{"formula": "V₅Al₄ intermetallic", "sg": "I4/mmm", "case": "(110) surface, 18.4 Å slab", "xc": "r2SCAN", "surface energy γ [J m-2]": 1.87}
{"formula": "SrPtGa3", "sg": "I4mm", "case": "(100) surface, 8.7 Å film", "xc": "HSE06", "remark": "doubtful: it includes the strain energy of another functional's geometry", "surface energy γ [J m-2]": 0.91}
{"formula": "Rh₅Ni₄ intermetallic", "sg": "I4/mmm", "case": "(001) surface, 5.5 Å slab", "xc": "r2SCAN", "remark": "doubtful", "surface energy γ [J m-2]": 2.50}
{"formula": "Sr₂AlO₄ (strontium aluminum oxide)", "sg": "I4/mmm", "case": "(001) surface, 6.2 Å slab", "xc": "HSE06", "remark": "doubtful: it includes the strain energy of another functional's geometry", "surface energy γ [J m-2]": 0.57}
{"formula": "Zr₄AuAs (zirconium gold arsenide)", "sg": "P4/mcc", "case": "(101) surface, 4.2 Å slab", "xc": "r²SCAN+SOC", "remark": "doubtful: it includes the strain energy of another functional's geometry", "surface energy γ [J m-2]": 1.58}
{"formula": "LaCu₂P₂ (lanthanum copper phosphide)", "sg": "I4/mmm", "case": "(100) surface, 11.6 Å slab", "xc": "LDA", "remark": "doubtful: it includes the strain energy of another functional's geometry", "surface energy γ [J m-2]": 1.39}
{"formula": "ordered Cs₀.₅Rb₀.₅LaO₂", "sg": "P6̄m2", "case": "(112̄0) surface, 5.6 Å slab", "xc": "PBEsol", "surface energy γ [J m-2]": 0.73}
{"formula": "ZrPd₂In intermetallic", "sg": "Fm3̄m", "case": "(110) surface, 9.2 Å slab", "xc": "MS-PBEl", "remark": "doubtful: it includes the strain energy of another functional's geometry", "surface energy γ [J m-2]": 1.37}
{"formula": "RuPtZnAl intermetallic", "sg": "F4̄3m", "case": "(110) surface, 8.5 Å slab", "xc": "HSE06", "remark": "doubtful: it includes the strain energy of another functional's geometry", "surface energy γ [J m-2]": 2.14}
{"formula": "SrSiV₂O₈", "sg": "P3̄", "case": "(112̄0) surface, 7.9 Å slab", "xc": "PBEsol", "surface energy γ [J m-2]": 2.39}
{"formula": "Fe6Ga", "sg": "R-3m", "case": "(10-11) surface, 10.2 Å film", "xc": "r2SCAN", "surface energy γ [J m-2]": 2.58}
{"formula": "HfTa₂N (hafnium tantalum nitride)", "sg": "P4/nmm", "case": "(100) surface, 6.5 Å slab", "xc": "r2SCAN", "surface energy γ [J m-2]": 2.71}
{"formula": "V₄Fe₅Al intermetallic", "sg": "P4/mmm", "case": "(110) surface, 4.0 Å slab", "xc": "MACE-MPA-0 (machine-learned potential)", "surface energy γ [J m-2]": 2.24}
{"formula": "K₂TlCl₃ (potassium thallium chloride)", "sg": "Immm", "case": "(001) surface, 20.0 Å slab", "xc": "r2SCAN", "surface energy γ [J m-2]": 0.29}
{"formula": "Nb3N2", "sg": "R-3c", "case": "(10-11) surface, 8.7 Å film", "xc": "r2SCAN", "surface energy γ [J m-2]": 2.47}
{"formula": "Rb₂PdH₄ (rubidium palladium hydride)", "sg": "P4₂/mnm", "case": "(100) surface, 14.5 Å slab", "xc": "PET-OMAD-S (machine-learned potential)", "surface energy γ [J m-2]": 0.20}